formula & symmetry & system & theory & remark & result \\
\hline
amorphous TiSi2O6 & - & reaction Ti-O + H2O → Ti-OH + H-O of one molecule with one Ti-O bond, at one 1.8 Å bond picked as typical, with the attacked Ti bonded to 5 O, and the leaving O to 1 Si and 1 Ti at an angle of 123° to the bond & transition-state theory on r2SCAN+rVV10 & not checked against measurements; a learned potential made the glass; other bonds change too; includes the molecule's move from another atom, where it may react more easily; rough, as the saddle's unstable mode wasn't resolved; the attacked bond doesn't fully break; a higher saddle may lie on the way; no tunnelling or back reaction & base-10 logarithm of the ZPE-inclusive rate prefactor in s⁻¹ at 25 °C 14.2; base-10 logarithm of the ZPE-inclusive rate prefactor in s⁻¹ at 400 °C 13.7; base-10 logarithm of the ZPE-inclusive rate prefactor in s⁻¹ at 900 °C 13.5 \\
the gas-phase ion-pair formation e⁻ + CF3CH2OH → OCH2CF3⁺ (rearranged) + H⁻ + e⁻ & - & parent molecule: 2,2,2-trifluoroethanol & B2GP-PLYP-D3(BJ)//ωB97X-D3(BJ) & not checked against measurements & thermochemical reaction threshold ΔE(0 K) 11.73 eV \\
monocation [PtCl(H2O)3]⁺ in water solution & - & four-coordinate square planar, total spin 0 & ωB97M-V/SMD//B3LYP-D4 with no outer waters & - & intrinsic atomic orbital (IAO) charge of the Pt atom 0.84 e; Cl ligand charge (IAO) -0.54 e; mean IAO charge of the aqua ligands 0.23 e; highest IAO charge on any H atom 0.458 e \\
C54-TiSi$_{2}$(111) surface step SiH$_{4}$(a) → SiH$_{3}$(a) + H(a) (Si-terminated, 4.4 CH$_{3}$CH(CH$_{3}$)O/nm² preadsorbed) & - & simulation cell of 1.36 nm² in the surface plane & harmonic transition-state theory on optB88-vdW//rev-vdW-DF2 & the same calculation in rev-vdW-DF2 missed its lab check on clean surfaces' barriers; the surface itself rearranges; an adsorbed state may be short-lived; the layer has a lower arrangement that the search missed; counts from the reactant's rearranged layer; the top may be too high, as its layer is in a higher form than the reactant's; the search may have missed a lower arrangement of the layer & log10 k$_{b}$ (s⁻¹ per site, unit coverages) at 300 °C 7.5 \\
amorphous Si$_{36}$N$_{22}$C$_{28}$H$_{54}$ (SiCN:H, [H] = 39 at.%) & - & reaction Si-H + HF → Si-F + H2 of one molecule with one Si-H bond, at one 1.5 Å bond picked for a low product, with the attacked Si bonded to 1 H, 2 N and 1 C, and the leaving H to 1 Si & rev-vdW-DF2 on r2SCAN+rVV10 geometries & not checked against measurements; the glass is a bond-switching model & encounter complex energy relative to the infinitely separated molecule and glass -0.38 eV \\
clean Co(0001) surface & - & band of the in-plane vibration of H bonded to three Co (the higher in wavenumber of 2 such; one mode per cell) at the reacting site after the step EtSH → SEt* + H* (EtSH dissociates at a bond to H), lateral cell size 0.8 nm² & DFT (PBEsol) & not checked against measurements; the product may have lower forms & IR intensity per cell with the field normal to the surface 0.2 km/mol \\
Sr$_{5}$Ti$_{4}$O$_{13}$ in the Ruddlesden-Popper structure & - & (001) film at +3% biaxial strain, space group Cmc21, the ideal Ruddlesden-Popper cell's axes a ≤ b & DFT-LDA & the same calculation in r2SCAN+rVV10 missed its lab check; the cell is polar, so this may be a frozen ferroelectric's response; r2SCAN+rVV10 missed a lab check of how strain shifts anatase's soft mode & frequency of the soft mode polarized along a 144 cm⁻¹; b-axis soft-mode frequency 144 cm⁻¹; soft-mode frequency along the c axis 170 cm⁻¹; fractional soft-mode contribution to ε$_{ion}$ along a 0.17; soft-mode fraction of the ionic dielectric constant along b 0.17; ratio of the soft-mode dielectric strength to the ionic permittivity along c 0.10 \\
clean Ru(0001) surface & - & tetraisopropoxohafnium adsorbed on a full inhibitor layer of butanethiol (bound by BuSH → C4H9S* + ½ H2; 5.7 per nm²), lateral cell area: 1.57 nm² & r2SCAN+rVV10 & - & closest approach of the molecule's Hf to any inhibitor H atom 3.42 Å; height of the precursor's Hf relative to the undisturbed layer's topmost non-H atom 3.2 Å; Bader net charge of the adsorbate 0.01 e \\
the reaction AlF2* → AlF* + F* on W(110) & - & - & rev-vdW-DF2 & this method puts whole depositions too far uphill & reaction energy relative to isolated adsorbed species, without coadsorbate interactions 0.24 eV \\
gas-phase reaction SiH3(NSi2H6) → SiH2(NSi2H6) + H & - & NSi2H6: disilylamido & PBE0-D3(BJ) & - & reaction enthalpy for bond cleavage at 298 K 362.3 kJ/mol; reaction entropy ΔS$_{r}$ (298 K, 1 bar) 131 J/(mol K) \\
gaseous BBr2 & - & name: boron dibromide & binary-encounter-Bethe (BEB) theory on Hartree-Fock orbitals with an ωB97M-V threshold & not checked against measurements & rate coefficient for ionization by electron impact (Maxwell–Boltzmann distribution, k_BT_e = 2 eV) 3.6e-16 m³/s; rate coefficient for ionization by electron impact (Maxwell–Boltzmann distribution, k_BT_e = 3 eV) 2.6e-15 m³/s; rate coefficient for ionization by electron impact (Maxwell–Boltzmann distribution, k_BT_e = 5 eV) 1.6e-14 m³/s; rate coefficient for ionization by electron impact (Maxwell–Boltzmann distribution, k_BT_e = 10 eV) 7.5e-14 m³/s \\
gas-phase reaction Pd(allyl)2 → Pd(allyl) + allyl & - & - & ωB97M(2)//PBE0-D3(BJ) & not checked against measurements & reaction enthalpy for bond cleavage at 298 K 321.7 kJ/mol \\
amorphous ternary oxide containing gallium and zinc in a mole ratio of 1 to 5 & - & O atom (bonded to 3 Zn; 3.75 Å from the defect) at interstitial H (charge +1; as a hydroxyl; nearest metals Zn at 2.4 Å, Zn at 2.6 Å, Zn at 2.6 Å, Zn at 2.6 Å and Zn at 2.7 Å) & LAK on r2SCAN geometries & such values missed their lab check; a learned potential made the glass & C_Q (e²qQ/h) of ¹⁷O 4.72 MHz \\
amorphous InGaZnO_x (In/Ga/Zn molar ratio 1/2/1) & - & O atom (bonded to 3 Ga; to 1 In and 2 Ga without the defect; 2.85 Å from the defect) at interstitial H (charge -1; as a hydroxyl; nearest metals Zn at 2.3 Å, Ga at 2.4 Å, Zn at 2.9 Å, In at 2.9 Å and Ga at 3.0 Å) & r2SCAN meta-GGA & such values missed their lab check; a learned potential made the glass; metals trap two of the electrons, and in HSE06 such forms are almost never as stable as charge +1; includes a lasting rearrangement of the glass & C_Q (e²qQ/h) of ¹⁷O 5.46 MHz; EFG asymmetry parameter η 0.30 \\
an isolated pair of neutral Sc and W atoms & - & lowest electronic state found, relative to the separate atoms & scalar-relativistic r2SCAN & not checked against measurements; lacks spin-orbit coupling, which matters here & interaction energy ΔE$_{int}$ at 1 Å 132.7 eV; interaction energy ΔE$_{int}$ at 1.1 Å 81.74 eV; interaction energy ΔE$_{int}$ at 1.2 Å 50.19 eV; interaction energy ΔE$_{int}$ at 1.3 Å 29.94 eV; interaction energy ΔE$_{int}$ at 1.4 Å 17.14 eV; interaction energy ΔE$_{int}$ at 1.5 Å 9.237 eV \\
monoclinic P21/c ZrO$_{2}$ with 6.25% cation-site Al doping and 1.56% of O sites vacant for charge compensation & - & epitaxially strained to the (001) plane of the polar phase at -1% biaxial strain, in its own lowest-energy orientation, single Zr$_{30}$Al$_{2}$O$_{63}$ SQS & DFT (PBEsol) & not checked against measurements & ε$_{r}$^S (static, mean) 19.7; static κ normal to the film at fixed strain, long axis out-of-plane, 2-fold axis in-plane 16.8; orientationally averaged ε$_{∞}$ 5.20; smallest principal static relative permittivity, strain-clamped 16.5; middle principal static relative permittivity at fixed strain 20.8; largest principal static ε$_{r}$ at constant strain 21.8 \\
CoMo$_{3}$B$_{3}$ & Cmcm & structure optimized with r2SCAN, axes chosen so that c > b > a & r2SCAN + Boltzmann transport with a constant relaxation time & this method missed its lab check on Hall coefficients for a constant mean free path; a component's sign depends on the scattering that is assumed & ordinary Hall coefficient R$_{0}$ at 295 K in a weak field parallel to a (negative for electron-like carriers) 4.12 ×10⁻¹⁰ m³/C; low-field ordinary Hall constant at 295 K for a field applied along the b direction (positive if hole-like) -0.808 ×10⁻¹⁰ m³/C; low-field ordinary Hall coeff. (295 K, B ∥ c, n-type negative) -5.43 ×10⁻¹⁰ m³/C; ordinary R$_{H}$ at 295 K (low-field limit, directional average, negative if electron-like) -0.704 ×10⁻¹⁰ m³/C \\
gas-phase formation of SiCl$_{3}$NHC(CH$_{3}$)$_{3}$ and HCl from SiCl$_{4}$ and (CH$_{3}$)$_{3}$CNH$_{2}$ by protonolysis & - & - & ωB97X-D3(BJ) & - & length of the first reactant's silicon–chlorine bond undergoing reaction 2.02 Å; Mayer bond order of the reacting Si-Cl bond in the first reactant 1.25; Si partial charge in the first reactant (Hirshfeld scheme) 0.34 e; length of the reacting H–N bond in the second reactant 1.02 Å; H-N Mayer BO (reacting bond, reactant 2) 0.99 \\
β-Si$_{3}$N$_{4}$ (10$\bar{1}$0) with surface densities of 4.5 nm⁻² for NH$_{2}$ and 4.5 nm⁻² for NH & - & O atom (bonded to N and Si of the surface; accepting 2 H bonds from N) of reacted atomic O (turned into H2NO (with NH2 from the slab, on Si)), coverage 0.76 × 10¹⁴ cm⁻² & r2SCAN ΔSCF on r2SCAN+rVV10 geometries & not checked against measurements; other products may be lower & oxygen 1s core-electron binding energy shift (ΔCEBE) from O bonded to 2 H in gaseous H$_{2}$O -3.03 eV; O 1s XPS shift due to initial-state effects, relative to O with 2 bonded H neighbors in H$_{2}$O vapor 0.06 eV; screening contribution to the O 1s binding energy shift with respect to O bound to 2 H atoms in gaseous H$_{2}$O -3.09 eV \\
gaseous BeI2⁻ & - & doublet, anion of: beryllium diiodide & ωB97X-D3(BJ) & - & ω_1 (harmonic, 3 modes in ascending order) 80 cm⁻¹; ω_2 (harmonic, 3 modes in ascending order) 385 cm⁻¹; ω_3 (harmonic, 3 modes in ascending order) 535 cm⁻¹ \\
amorphous ternary oxide containing gallium and zinc in a mole ratio of 1 to 1 & - & Zn atom (bonded to 4 O at 1.93 to 2.04 Å), quenched, defect-free, sample ID 1 & r2SCAN meta-GGA & such values missed their lab check; a learned potential made the glass & nuclear quadrupole coupling constant C_Q of ⁶⁷Zn 16.3 MHz; EFG asymmetry parameter η 0.85 \\
the gas-phase reaction Ti(CH3CH(CH3)O)4 → Ti(CH3CH(CH3)O)3 + CH3CH(CH3)O & - & - & rev-vdW-DF2//PBE0-D3(BJ) & not checked against measurements & enthalpy of reaction at 298 K 414.6 kJ/mol \\
gas-phase reaction SiMe3(StBu) → SiMe3(SH) + Me2C=CH2 & - & - & ωB97M(2)//PBE0-D3(BJ) & not checked against measurements & one-step activation enthalpy at 298 K 239.7 kJ/mol \\
BN (boron nitride) & F$\bar{4}$3m & V$_{\mathrm{B}}$-H$_{\mathrm{i}}$ pair, lowest formation energy configuration for each q & r2SCAN meta-GGA & not checked against measurements & V$_{rel}$ (q = -1, E$_{F}$ = VBM) 2.3 Å³; V$_{rel}$ (q = -1, E$_{F}$ = CBM) 1.8 Å³; lower bound over defect orientations of the formation energy change per unit tensile biaxial strain in the (001) plane, charge -1, Fermi level at VBM -127 meV/%; largest (most positive) strain derivative of the formation energy among defect orientations, (001) biaxial tension, charge state -1, Fermi level at the valence band maximum -70 meV/%; strain derivative of the defect formation energy for uniaxial stress along [110] (tensile strain positive), charge state -1, E$_{F}$ at the VBM, minimum over defect orientations -89 meV/%; max. dE_f/dε over orientations (uniaxial stress ∥ [110], tensile ε > 0, q = -1, E$_{F}$ = E$_{VBM}$) -27 meV/% \\
gas-phase dissociative ionization e⁻ + Fe(CO)3(NCMe) → Fe(CO)2(NCMe)⁺ + CO + 2 e⁻ & - & NCMe: acetonitrile & PBE0-D3(BJ)//ωB97X-D3(BJ) & not checked against measurements & thermochemical reaction threshold ΔE(0 K) 7.37 eV \\
gaseous AlHF2 & - & - & rev-vdW-DF2//r2SCAN+rVV10 & only r2SCAN+rVV10 has a lab check's verdict & dimerization energy per dimer, negative if bound -1.81 eV \\
the transition state of the gas-phase silylation NbF5 + SiH4 → Nb(SiH3)F4 + HF & - & singlet path & ωB97X-D3(BJ) & - & H-F distance (forming bond) 1.10 Å; Mayer bond order between the bond-forming H and F atoms 0.54 \\
OH-terminated m-HfO$_{2}$(001) (7.6 bridging OH nm⁻²) & - & O atom (in ClMoO2; bonded to Mo) of the adsorbed product of the step O-H* + MoO2Cl2 → O-MoO2Cl* + HCl, coverage 0.95 × 10¹⁴ cm⁻² & r2SCAN+rVV10 & the product may have lower forms & length of the O–Mo bond 1.69 Å; perpendicular height above the outermost heavy atom of the adsorbate-free substrate 2.4 Å \\
Al(C$_{2}$H$_{5}$)Cl(a) → AlCl(a) + C$_{2}$H$_{5}$(a), Al$_{3}$Sc(111), Al/Sc termination & - & - & RPBE//rev-vdW-DF2 & - & activation energy from the adsorbed reactant 1.25 eV \\
gas-phase reaction SiH2Me2 → SiMe2 + H2 & - & - & transition-state theory on r2SCAN-D4//PBE0-D3(BJ) & not checked against measurements & log10[k∞(200 °C)/s⁻¹] -15.4; log10[k∞(300 °C)/s⁻¹] -10.4; log10[k∞(400 °C)/s⁻¹] -6.8 \\
gas-phase reaction CoCl2(NH3) → CoCl2 + NH3 & - & - & CCSD(T)//PBE0-D3(BJ) & - & reaction enthalpy for bond cleavage at 298 K 106.2 kJ/mol \\
gas-phase dissociation TaF5(py) → TaF5 + pyridine & - & py: pyridine & r2SCAN-D4//ωB97X-D3(BJ) & not checked against measurements & dissociation energy at 0 K 1.42 eV \\